Calculated properties

## ScInAl₂O₆ (R3), neutral Sc-site vacancy (V_{Sc}), 40-atom simulation cell
GGA-PBEsol results
avg. 1NN radial relaxation around the defect (+ outward, − inward): 0.195 Å
largest host-atom relaxation distance: 0.237 Å

## InScZnO₄ (R3m), neutral antisite In on the Zn sublattice (In_{Zn}), 49-atom simulation cell
GGA-PBEsol results
avg. 1NN radial relaxation around the defect (+ outward, − inward): 0.083 Å
largest host-atom relaxation distance: 0.135 Å

## RbLaO₂ (R-3m), neutral Rb-site vacancy (V_{Rb}), 28-atom simulation cell
GGA-PBE results
avg. 1NN radial relaxation around the defect (+ outward, − inward): 0.103 Å
largest host-atom relaxation distance: 0.105 Å

## Zn₂Mn₃O₈ (P6₃mc), neutral O-site vacancy (V_{O}) (next to 2 Mn and 1 Zn), 26-atom simulation cell
GGA-PBEsol results
avg. 1NN radial relaxation around the defect (+ outward, − inward): 0.162 Å
largest host-atom relaxation distance: 0.253 Å

## W₂MoCrN₄ (Cm), neutral W-site vacancy (V_{W}) (site 2 of 2), 24-atom simulation cell
GGA-PBEsol results
avg. 1NN radial relaxation around the defect (+ outward, − inward): 0.072 Å
largest host-atom relaxation distance: 0.131 Å

## Mg3CdF8 (Pmmm), neutral F vacancy (site 2 of 4), 36-atom cell
GGA-PBEsol results
avg. 1NN radial relaxation around the defect (+ outward, − inward): 0.251 Å
largest host-atom relaxation distance: 0.442 Å

## Nb₂S₃Se (P-6m2), neutral Nb-site vacancy (V_{Nb}) (site 1 of 3), 36-atom simulation cell
PBE+D3(BJ) results
avg. 1NN radial relaxation around the defect (+ outward, − inward): -0.090 Å
largest host-atom relaxation distance: 0.090 Å

## GaAl₂P₂As (Imm2), neutral antisite As on the P sublattice (As_{P}), 30-atom simulation cell
GGA-PBEsol results
avg. 1NN radial relaxation around the defect (+ outward, − inward): 0.064 Å
largest host-atom relaxation distance: 0.068 Å

## hcp Ir (P6₃/mmc), neutral vacancy (V_{Ir}), 36-atom simulation cell
GGA-PBEsol results
avg. 1NN radial relaxation around the defect (+ outward, − inward): -0.041 Å
largest host-atom relaxation distance: 0.052 Å

## InAlN₂ (Pmc2₁), neutral antisite In on the Al sublattice (In_{Al}), 32-atom simulation cell
GGA-PBE results
avg. 1NN radial relaxation around the defect (+ outward, − inward): 0.221 Å
largest host-atom relaxation distance: 0.232 Å

## Zr₂GaBiTe₂ (P-4m2), neutral antisite Ga on the Te sublattice (Ga_{Te}), 24-atom simulation cell
GGA-PBEsol results
avg. 1NN radial relaxation around the defect (+ outward, − inward): -0.023 Å
largest host-atom relaxation distance: 0.078 Å

## delafossite AgNiO₂ (R-3m), neutral Ag-site vacancy (V_{Ag}), 28-atom simulation cell
GGA-PBE results
avg. 1NN radial relaxation around the defect (+ outward, − inward): 0.087 Å
largest host-atom relaxation distance: 0.087 Å